Simulation summary

Compound, Space group, Functional, Result
AsBr2Ir, P3m1, r2SCAN+rVV10, average atomic basin volume of iridium from Bader analysis 18.9 Å³; average atomic basin volume of arsenic from Bader analysis 16.4 Å³; average atomic basin volume of bromine from Bader analysis 30.0 Å³
Ti-Pt-Zn compound TiPtZn, P-62m, DFT (r2SCAN), magnetisation μ0M 0.13 T; DOS spin polarization at EF -4 %
NaPbInF6 (sodium lead indium fluoride), P42nm, r2SCAN shifted to the HSE06 gap + SOC, n∞ 1.56; high-frequency dielectric constant ε∞ 2.45; 589 nm refractive index 1.59; birefringence in the long-wavelength limit 0.033; birefringence value (Δn) at λ = 589 nm 0.034; V-number 37
PtRuO4, Cmmm, DFT (r2SCAN), Fermi-level DOS projected onto Pt 5d orbitals (per eV per Pt atom) 0.045; Fermi-level DOS projected onto Ru 4d orbitals (per eV per Ru atom) 0.15; Fermi-level DOS projected onto O 2p orbitals (per eV per O atom) 0.034
La2InAlO6 (lanthanum indium aluminum oxide), P21/c, DFT (r2SCAN), modulus of rigidity (G) 82.0 GPa; Young's modulus 212 GPa; Poisson's coefficient ν 0.30; density 6.85 g/cm^3; hydrostatic bulk modulus 172 GPa; AU 0.15
Sr8PdRh3O16 (strontium palladium rhodium oxide), I-4, DFT (r2SCAN), net magnetization 0.1 Bohr magnetons per atom
SrCaSi4, P-3m1, DFT (r2SCAN), stiffness matrix element C11 143 GPa; stiffness matrix element C12 52.3 GPa; stiffness matrix element C13 32.5 GPa; stiffness matrix element C33 75.5 GPa; stiffness matrix element C44 44.9 GPa; stiffness matrix element C14 -21.8 GPa
C14H18Cl2N2, C2, r2SCAN+rVV10, average atomic basin volume of carbon from Bader analysis 10.5 Å³; average atomic basin volume of hydrogen from Bader analysis 5.0 Å³; average atomic basin volume of nitrogen from Bader analysis 13.5 Å³; average atomic basin volume of chlorine from Bader analysis 34.8 Å³
BiZnO3, P-1, DFT (r2SCAN), me* at 10° from [1−1−1] 1.0 m_0; me* at 10° from [1−11] 1.5 m_0; me* at 6° from [110] 4.0 m_0
Cs2BO3, P63/mmc, DFT (r2SCAN), energy above the convex hull 55 meV atom⁻¹; cohesive energy 4.66 eV/atom; density 3.95 g/cm^3
Rb4VBr6 (rubidium vanadium bromide), R-3c, r2SCAN+U+rVV10, net magnetization 0.3 Bohr magnetons per atom
U3Al2Si3, I4cm, DFT (r2SCAN), nearest-neighbour bond length d(Al–Si) 2.56 angstrom; nearest-neighbour bond length d(U–Si) 2.75 angstrom
Hf-Zr-Zn compound HfZr2Zn6, P6/mmm, DFT (r2SCAN), hyperbolic bandwidth 0.00 eV; average interband contribution to Im(ε) in the 800–2500 nm range 19
InLa3NiRh2Sn2, Amm2, DFT (r2SCAN), interband ε2 at 3 eV 14; interband ε2 at 5 eV 8.3
NaBaAsS3, P21/c, r2SCAN+rVV10, nearest-neighbour bond length d(As–S) 2.25 angstrom; nearest-neighbour bond length d(Na–S) 2.75 angstrom; nearest-neighbour bond length d(Ba–S) 3.11 angstrom
La-Rh-Ir-Ga compound La2RhIrGa, P4/nmm, DFT (r2SCAN), interband ε2 at 0.5 eV 32; interband ε2 at 0.75 eV 32; interband ε2 at 1 eV 21; interband ε2 at 1.25 eV 28; interband ε2 at 1.5 eV 31; interband ε2 at 2 eV 23